Calculated properties

- monoclinic As2Se3 (space group P21/c), vanadium (V, which isn't a vacancy) on As's site, on the 4e site with 3 Se neighbours at a mean 2.42 Å: DD-RSH-CAM (remark: this method missed its lab check on levels) ZPL energy for electron capture by the 0 charge state 1.09 eV, lattice relaxation energy for electron capture by the 0 charge state 0.37 eV, average vibrational quantum for electron capture by a centre of charge 0 25 meV, Huang–Rhys factor (lower bound) for electron capture in the 0 charge state 14.5, classical barrier for electron capture by multiphonon emission at a center of charge 0 0.35 eV, emission peak energy for radiative electron capture in charge state 0 0.72 eV